Computed values

With transition-state theory on rev-vdW-DF2//r²SCAN+rVV10 (no better than guessing on published processes), we obtain for the initial uptake of HfCl4 after the inhibitor 3-hexyne (100 Pa; a full layer wherever it stays) on bare W(110) vs. amorphous Si$_3$N$_4$ (4.3 nm⁻² NH$_2$, 4.3 nm⁻² NH) (10 Pa precursor partial pressure) (remark: this method missed its lab check on sticking probabilities; first steps on ideal surfaces, not a film's selectivity; one patch of a glass that a learned potential made; the limits are for a further step that takes 1 s or no time; the slab has a lower form; this approach missed its lab check on selectivity; uptake on Si3N4 may be too high; uptake on W(110) may be too low) a lower bound on log10 of the ratio of uptake rates, W(110) to Si$_3$N$_4$, at 150 °C of -29.6, a lower bound on log10 of the ratio of uptake rates, W(110) to Si$_3$N$_4$, at 250 °C of -27.4, a lower bound on log10 of the ratio of uptake rates, W(110) to Si$_3$N$_4$, at 350 °C of -25.8, a log10(uptake rate on W(110) / uptake rate on Si$_3$N$_4$) at 150 °C, upper limit of -21.0, a log10(uptake rate on W(110) / uptake rate on Si$_3$N$_4$) at 250 °C, upper limit of -18.0 and a log10(uptake rate on W(110) / uptake rate on Si$_3$N$_4$) at 350 °C, upper limit of -15.9.